## rutile GeO2, Au at the Ge position, μ_tot(q = +1) = 0 μB, μ_tot(q = 0) = 1 μB, q = 0 in a metastable atomic configuration
DD-r2SCAN results
ΔQ (+1/0): 1.41 amu^½ Å
maximum atomic displacement between charge states +1 and 0: 0.15 Å

## interstitial B near the interface of HfO2/SiO2 on Si(001) (model 2), 0.0 Å into the amorphous SiO2 from interface 3, the second interface of SiO2 with HfO2, bonded to 2 O at charge +3, bonded to 2 Hf + 1 O at charge -1
HSE06 results
remark: one site in one model; one charge is only metastable; a lower electronic state wasn't relaxed; includes a wider rearrangement of the stack; the defect moves or rebonds away from this site; a little of the charge lies in the stack's own bands; not converged with the cell's size; has a partly filled orbital; its depth differs with its charge; this method missed its lab check; includes rebonding
ΔQ (+1/-1): 30.4 amu^½ Å

## C (Fd-3m), B on C's site next to a vacancy of C, net spin 0 μB at charge +1 and 1 μB at charge 0
HSE06 results
ΔQ (+1/0): 0.36 amu^½ Å
maximum atomic displacement between charge states +1 and 0: 0.05 Å

## Al1 N1, Pd at the Al position, spin magnetic moments of 2 and 1 μB in charge states -1 and -2, respectively
r²SCAN results
ΔQ (-1/-2): 1.96 amu^½ Å
maximum atomic displacement between charge states -1 and -2: 0.17 Å

## interstitial O near the interface of SiO2 on Si0.75Ge0.25(110) strained to Si, depth 0.3 Å in Si0.75Ge0.25 (interface 1), 2-fold Si coordination for q = 0, 2-fold for q = -2
HSE06 results
remark: one site in one model; one charge is only metastable; this method missed its lab check; includes rebonding
ΔQ (0/-2): 11.3 amu^½ Å

## Ga1 N1, H in an interstitial position next to S at the N position, μ_tot(q = +1) = 1 μB, μ_tot(q = 0) = 0 μB, q = +1 in a metastable atomic configuration
HSE06 results
remark: one charge is never the lowest (negative U); the pair isn't bound at some charges
ΔQ (+1/0): 1.85 amu^½ Å
maximum atomic displacement between charge states +1 and 0: 0.23 Å

## Si, native Si interstitial next to Al at a substitutional site, spin magnetic moments of 1 and 0 μB in charge states +2 and +1, respectively
r²SCAN results
remark: it has rearranged away from the named sites; one charge would lose its carrier to a band
ΔQ (+2/+1): 0.27 amu^½ Å
maximum atomic displacement between charge states +2 and +1: 0.01 Å

## diamond-cubic Ge (Fd-3m), S on Ge's site next to Sn on Ge's site, net spin 1 μB at charge +1 and 0 μB at charge 0
DD-r2SCAN results
remark: it has rearranged away from the named sites
ΔQ (+1/0): 8.32 amu^½ Å
maximum atomic displacement between charge states +1 and 0: 1.14 Å